Simulation summary

1. tetragonal CeHfO4 [P4/mmm]: DFT-r2SCAN (remark: doubtful: it includes the strain energy of another functional's geometry) excess enthalpy over a mechanical mixture of Fm-3m CeO2 and Fm-3m HfO2 66.35 meV atom⁻¹
2. cubic CeHf3O8 [Pm-3m]: DFT-r2SCAN (remark: doubtful: the cell and its end members may not have kept one structure) excess enthalpy over a mechanical mixture of Fm-3m CeO2 and Fm-3m HfO2 52.14 meV atom⁻¹